tungsten molybdenum selenide WMoSe4 in Pmma, orthorhombic, (100)-plane biaxial strain: +2%; PBE+D3(BJ); energy relative to the unstrained cell 10.46 meV/atom; mean in-plane stress, positive in tension 4.203 GPa
A15 V3As, (110)-plane biaxial strain: +1.5%; DFT (PBEsol); volume 13.0 Å³ per atom
cesium lithium lutetium chloride Cs2LiLuCl6 in R-3m, rhombohedral, +2.4% [11-20] uniaxial strain; CHGNet 0.3.0+D3(BJ) (machine-learned potential); volume 28.5 Å³ per atom
Fe-Pt-Ni compound Fe2PtNi in Pmmm, orthorhombic, (010)-plane biaxial strain: +4.5%; revPBE; density of states within about 0.2 eV of the Fermi level 0.759 states/eV per atom; mean Fermi velocity 3.352 10⁵ m/s; spin polarisation near the Fermi level -59.00 %; largest spin moment on one atom 2.833 μB
ScGaN2 in P4/mmm, on the lattice of ScInN2; PET-OMAD-S (machine-learned potential); elastic constant C44 128.2 GPa
TlBiSeTe in R3m, rhombohedral, (0001)-plane biaxial strain: -2%; DFT (PBEsol); lattice constant a 4.281 Å; lattice constant c 23.23 Å; density 8.377 g/cm³; mean distance to the nearest neighbour 3.040 Å; shortest distance from Se to its first shell of neighbours 2.976 Å; longest distance from Se to its first shell of neighbours 3.126 Å
titanium silicide TiSi in Cmmm, orthorhombic, (001)-plane biaxial strain: +1.5%; DFT-LDA; lowest optical phonon at the zone centre (negative if imaginary) 147.4 cm⁻¹
molybdenum ruthenium silicide MoRuSi in P-62m, hexagonal; DFT (PBE); lattice constant a 6.194 Å; lattice constant c 3.847 Å; density 8.772 g/cm³; mean distance to the nearest neighbour 2.460 Å
Fe3N4 in Fd-3m; DFT (PBEsol) (remark: doubtful); energy of formation 0.09 eV per atom
ZnGeN2 in P3m1, trigonal, (0001)-plane biaxial strain: +2.25%; DFT (PBEsol); calculated band gap 0.00 eV [measured: unstrained ZnGeN2 (Pna21): band gap = 3.4 eV (photoluminescence)]
La-Pt-Pd-Bi compound La2PtPdBi2 in R3m, rhombohedral; DFT (PBE); lowest optical phonon at the zone centre (negative if imaginary) 56.50 cm⁻¹
chalcopyrite CuInSe2 in I-42d, +1.5% biaxial strain in the (001) plane, other dimensions held; DFT (PBEsol); lowest optical phonon at the zone centre (negative if imaginary) 59.29 cm⁻¹